Task: estimate the r2SCAN+rVV10 result for Ca4PAt5 (C2/m).
Answer: average Bader volume of Ca 14.9 Å³, average Bader volume of P 41.8 Å³ and average Bader volume of At 54.0 Å³